Q: What does DFT-PBEsol give for TiWC (P3m1)?
A: The c13 is 134.2 GPa, the c33 is 485.4 GPa, the c44 is 103.1 GPa, the polycrystalline Poisson's ratio ν (Hill average) is 0.291, the longitudinal acoustic velocity (polycrystalline average) is 6.216 km s⁻¹ and the transverse elastic wave velocity in the polycrystal is 3.377 km s⁻¹.

Task: estimate the DFT-PBE result for MgCdSn₂O₆ (R3).
Answer: c13 73.38 GPa, c33 178.7 GPa, c44 43.10 GPa, polycrystalline Poisson's ratio ν (Hill average) 0.313, longitudinal acoustic velocity (polycrystalline average) 5.781 km s⁻¹ and transverse elastic wave velocity in the polycrystal 3.018 km s⁻¹

Q: What does DFT-PBE give for VTaC₂ (P4/mmm)?
A: The c13 is 118.0 GPa, the c33 is 685.9 GPa, the c44 is 179.8 GPa, the polycrystalline Poisson's ratio ν (Hill average) is 0.218, the longitudinal acoustic velocity (polycrystalline average) is 7.580 km s⁻¹ and the transverse elastic wave velocity in the polycrystal is 4.552 km s⁻¹.

Q: What does optB88-vdW give for BeZnSeTe (P3m1)?
A: The c13 is 28.73 GPa, the c33 is 132.3 GPa and the c44 is 25.59 GPa.

Task: estimate the PBE+D3(BJ) result for Al₃PAs₂ (P3m1).
Answer: c13 38.96 GPa, c33 153.6 GPa and c44 38.40 GPa

Task: estimate the DFT-PBEsol result for copper(II) sulfide (CuS) (P6₃mc).
Answer: c13 83.03 GPa, c33 165.7 GPa and c44 20.98 GPa

Task: estimate the DFT-PBE result for alpha-titanium.
Answer: c13 76.91 GPa, c33 189.6 GPa, c44 42.63 GPa, polycrystalline Poisson's ratio ν (Hill average) 0.324, longitudinal acoustic velocity (polycrystalline average) 6.145 km s⁻¹ and transverse elastic wave velocity in the polycrystal 3.133 km s⁻¹
As measured, Ti (P63/mmc) has a C13 of 69 GPa (hcp, single crystal, 298 K), a C33 of 180.7 GPa (α, hexagonal close-packed, single crystal, 298 K, adiabatic), a C44 of 46.5 GPa (α (hcp), single crystal, 298 K), a Poisson's ratio of 0.34 (>99% purity), a longitudinal speed of sound of 6100 m/s (298 K) and a transverse speed of sound of 3.12 km/s.

Task: estimate the DFT-PBE result for magnesium germanium nitride (MgGeN₂) (R3̄m).
Answer: c13 46.92 GPa, c33 415.8 GPa, c44 122.2 GPa, polycrystalline Poisson's ratio ν (Hill average) 0.195, longitudinal acoustic velocity (polycrystalline average) 8.368 km s⁻¹ and transverse elastic wave velocity in the polycrystal 5.150 km s⁻¹

Task: estimate the DFT-PBEsol result for YAlN2 (R-3m).
Answer: c13 97.50 GPa, c33 417.9 GPa and c44 107.0 GPa

Q: What does DFT-PBE give for Pt₂LiZn (P4/mmm)?
A: The c13 is 115.2 GPa, the c33 is 206.7 GPa, the c44 is 78.22 GPa, the polycrystalline Poisson's ratio ν (Hill average) is 0.325, the longitudinal acoustic velocity (polycrystalline average) is 3.868 km s⁻¹ and the transverse elastic wave velocity in the polycrystal is 1.971 km s⁻¹.

Q: What does DFT (LDA) give for ScGa2AlSe6 (R3)?
A: The c13 is 53.04 GPa, the c33 is 119.6 GPa, the c44 is 23.10 GPa, the polycrystalline Poisson's ratio ν (Hill average) is 0.347, the longitudinal acoustic velocity (polycrystalline average) is 4.607 km s⁻¹ and the transverse elastic wave velocity in the polycrystal is 2.232 km s⁻¹.

Q: What does DFT-PBE give for TaZrC₂ (P4/mmm)?
A: The c13 is 107.0 GPa, the c33 is 621.6 GPa, the c44 is 179.9 GPa, the intraband plasma frequency ω_p (isotropic average) is 6.248 eV, the Drude plasma frequency for light polarized in the basal plane is 6.142 eV and the ω_p ∥ c is 6.454 eV.

Task: estimate the DFT-PBEsol result for hcp Pd (P63/mmc).
Answer: c13 146.0 GPa, c33 301.5 GPa and c44 32.48 GPa

Task: estimate the DFT-PBEsol result for LaBi₂O₄Cl (P4/mmm) (in the unit cell of YBi₂O₄Cl).
Answer: c13 56.69 GPa, c33 130.2 GPa, c44 28.24 GPa, polycrystalline Poisson's ratio ν (Hill average) 0.316, longitudinal acoustic velocity (polycrystalline average) 4.365 km s⁻¹ and transverse elastic wave velocity in the polycrystal 2.262 km s⁻¹

Q: What does optB88-vdW give for Al₂SeS (R3m)?
A: The c13 is 9.74 GPa, the c33 is 34.18 GPa and the c44 is 7.76 GPa.

Task: estimate the DFT-PBEsol result for PbCa₂F₆ (P3̄m1).
Answer: c13 63.86 GPa, c33 123.6 GPa and c44 40.36 GPa

Q: What does DFT-PBEsol give for Al₃As₂Sb (I4̄m2)?
A: The c13 is 49.11 GPa, the c33 is 95.03 GPa, the c44 is 44.59 GPa, the polycrystalline Poisson's ratio ν (Hill average) is 0.272, the hardness (Vickers, empirical estimate) is 5.276 GPa and the longitudinal acoustic velocity (polycrystalline average) is 5.340 km s⁻¹.

Task: estimate the DFT-r2SCAN result for hcp Al (P63/mmc).
Answer: c13 56.23 GPa, c33 141.6 GPa, c44 20.41 GPa, polycrystalline Poisson's ratio ν (Hill average) 0.342, longitudinal acoustic velocity (polycrystalline average) 6.854 km s⁻¹ and transverse elastic wave velocity in the polycrystal 3.356 km s⁻¹
When Al (Fm-3m) is measured, the Poisson's ratio is 0.345 (293 K, isotropic aggregate) and the longitudinal speed of sound is 6220 m/s. When Al (fcc, Fm-3m) is measured, the transverse speed of sound is 3100 m/s (293 K).

Task: estimate the vdW-DF-C09 result for WRu (P-6m2).
Answer: c13 191.8 GPa, c33 628.9 GPa, c44 119.0 GPa, polycrystalline Poisson's ratio ν (Hill average) 0.325, longitudinal acoustic velocity (polycrystalline average) 5.597 km s⁻¹ and transverse elastic wave velocity in the polycrystal 2.848 km s⁻¹

Q: What does r2SCAN+rVV10 give for Zn₂SeTe (P3m1)?
A: The c13 is 32.79 GPa, the c33 is 116.4 GPa, the c44 is 21.62 GPa, the polycrystalline Poisson's ratio ν (Hill average) is 0.304, the longitudinal acoustic velocity (polycrystalline average) is 4.105 km s⁻¹ and the transverse elastic wave velocity in the polycrystal is 2.180 km s⁻¹.

Q: What does DFT-PBE give for hcp iridium (P6₃/mmc)?
A: The c13 is 235.8 GPa, the c33 is 623.4 GPa and the c44 is 101.5 GPa.

Task: estimate the DFT-PBEsol result for Ba₂Mn₂As₂O (P6₃/mmc) (remark: not the ground state).
Answer: c13 29.86 GPa, c33 82.79 GPa, c44 40.51 GPa, max. atomic spin moment m_s 3.557 μB, polycrystalline Poisson's ratio ν (Hill average) 0.257 and longitudinal acoustic velocity (polycrystalline average) 4.141 km s⁻¹

Task: estimate the r2SCAN+rVV10 result for SnSiS₄ (P4̄m2).
Answer: c13 13.02 GPa, c33 27.88 GPa, c44 12.21 GPa and polycrystalline Poisson's ratio ν (Hill average) 0.267

Q: What does DFT-PBEsol give for ZrGeN2 (P4/mmm)?
A: The c13 is 111.6 GPa, the c33 is 359.4 GPa, the c44 is 45.99 GPa, the polycrystalline Poisson's ratio ν (Hill average) is 0.320, the longitudinal acoustic velocity (polycrystalline average) is 6.735 km s⁻¹ and the transverse elastic wave velocity in the polycrystal is 3.466 km s⁻¹.